Crystal  Symmetry  Case  Functional  Remark  Result  experimental value
CaGa₂In₂  I4/mmm, No. 139  neutral antisite In on the Ga sublattice (In(Ga)), 25-atom cell  r2SCAN+D3(BJ)-ATM  -  density of states N(E) averaged over approximately EF ± 0.4 eV 0.254 states/eV per atom  -
Hf₅N₇Zr₂  I4/mmm, No. 139  Pb replacing Hf (Pb(Hf)) (site 1 of 3), 20% Pb  GGA-PBEsol  -  density of states N(E) averaged over approximately EF ± 0.4 eV 0.246 states/eV per atom  -
Nb₂ScSi₂  P4/mbm, No. 127  -  r²SCAN  -  density of states N(E) averaged over approximately EF ± 0.4 eV 0.458 states/eV per atom  -
Co₃Ga₂Ge  Cmmm, No. 65  -  HSE06  -  density of states N(E) averaged over approximately EF ± 0.4 eV 0.276 states/eV per atom; spin polarisation in the vicinity of the Fermi level -13.82 %; maximum spin magnetic moment on a single atom 1.044 μB  -
AuCa₂Ga₄Pd₃  P4̄m2, No. 115  neutral Pd vacancy (V(Pd)) (4-fold site), 30-atom cell  HISS  -  density of states N(E) averaged over approximately EF ± 0.4 eV 0.388 states/eV per atom  -
SnV₃  P4/mmm, No. 123  As replacing Sn (As(Sn)), 1 in 8  HSEsol  -  density of states N(E) averaged over approximately EF ± 0.4 eV 0.628 states/eV per atom  -
Co₅Ge₂NiSi₄  Pmm2, No. 25  -  r²SCAN  -  density of states N(E) averaged over approximately EF ± 0.4 eV 0.371 states/eV per atom; spin polarisation in the vicinity of the Fermi level -21.44 %; maximum spin magnetic moment on a single atom 0.985 μB  -
AsC₂SbTa₄  P6̄m2, No. 187  Si replacing As (Si(As)), 1 in 4  GGA-PBEsol  -  density of states N(E) averaged over approximately EF ± 0.4 eV 0.374 states/eV per atom  -
Ge₄Ir₃Pt  Pm, No. 6  Sb replacing Ge (Sb(Ge)) (next to 4 Ir and 2 Pt), 1 in 16  r²SCAN  -  density of states N(E) averaged over approximately EF ± 0.4 eV 0.291 states/eV per atom  -
MoS₄Ta  Pmma, No. 51  -  HISS+SOC  -  density of states N(E) averaged over approximately EF ± 0.4 eV 0.250 states/eV per atom  -
Fe5Ge3  Im-3m  -  LDA (VWN)  -  density of states N(E) averaged over approximately EF ± 0.4 eV 0.851 states/eV per atom; spin polarisation in the vicinity of the Fermi level 11.52 %; maximum spin magnetic moment on a single atom 2.427 μB  Fe5Ge3 (B8_2, P63/mmc): ordered moment = 2.4 μB (for Fe, 0 K, 2c site)
Cu2CdAlTe4  Fmm2  -  GGA-PBEsol  -  density of states N(E) averaged over approximately EF ± 0.4 eV 0.479 states/eV per atom  -
Pd₃Te₄  C2/m, No. 12  -  v2-sregTM  -  density of states N(E) averaged over approximately EF ± 0.4 eV 0.526 states/eV per atom  -
La2Ir2Ni  C2/m  Ag substituting for Ir, 1 in 12  GGA-PBEsol  -  density of states N(E) averaged over approximately EF ± 0.4 eV 0.693 states/eV per atom  -
Nb₃S₆Sn  P6₃22, No. 182  neutral antisite S on the Sn sublattice (S(Sn)), 40-atom cell  GGA-PBEsol  -  density of states N(E) averaged over approximately EF ± 0.4 eV 0.411 states/eV per atom  -
CaP₂Zr  R3̄m, No. 166  Sc replacing Zr (Sc(Zr)), 1 in 7  HSE06  -  density of states N(E) averaged over approximately EF ± 0.4 eV 0.145 states/eV per atom  -
rock-salt CdO  -  Se replacing Cd (Se(Cd)), 1 in 16  LDA  -  density of states N(E) averaged over approximately EF ± 0.4 eV 0.070 states/eV per atom  -
GeMoSi  P4/nmm, No. 129  neutral antisite Ge on the Si sublattice (Ge(Si)), 24-atom cell  r²SCAN  -  density of states N(E) averaged over approximately EF ± 0.4 eV 0.127 states/eV per atom  -
S₄V₃  P6₃/m, No. 176  Bi replacing vanadium (Bi(V)), 1 in 12  r2SCAN+SOC  -  density of states N(E) averaged over approximately EF ± 0.4 eV 0.472 states/eV per atom  -
MoN₂Ti₂Zr  P2/m, No. 10  neutral antisite Ti on the Mo sublattice (Ti(Mo)), 24-atom cell  OFR2  -  density of states N(E) averaged over approximately EF ± 0.4 eV 0.527 states/eV per atom  -
A15 AuTi₃  -  Mo replacing Au (Mo(Au)), 12.5% Mo  HSE12s  -  density of states N(E) averaged over approximately EF ± 0.4 eV 0.837 states/eV per atom  -
GaMn₈Ti₃  P3m1, No. 156  Sc replacing Ti (Sc(Ti)) (next to 1 Ga, 12 Mn and 3 Ti), 1 in 9  HSE06  doubtful: the cell isn't fully relaxed  density of states N(E) averaged over approximately EF ± 0.4 eV 0.562 states/eV per atom  -
CuGePSe  R3m, No. 160  -  r²SCAN  -  density of states N(E) averaged over approximately EF ± 0.4 eV 0.167 states/eV per atom  -
BaGa₆Zn₂  P4/mmm, No. 123  -  HSE06  doubtful  density of states N(E) averaged over approximately EF ± 0.4 eV 0.283 states/eV per atom  -